crystal  symmetry  system  theory  remark  result
Zn2GaAl  C2/m  -  LDA  -  ΔEf 0.05 eV per atom
Ba2MnTeO6  Fm-3m  -  LDA  not the ground state  net spin moment 0.50 μB per atom
NbWSiC3  P3m1  -1.6% isotropic strain within the (10-10) plane  r2SCAN+SOC  -  electronic DOS in a window of about ±0.2 eV centered on the Fermi energy 0.396 states/eV per atom; E(ε) − E(0) 9.212 meV atom⁻¹; mean in-plane stress σ∥ (positive = tensile) -7.510 GPa
Sr3VAsO8  R3m  -  HSE06  -  calculated energy band gap 5.61 eV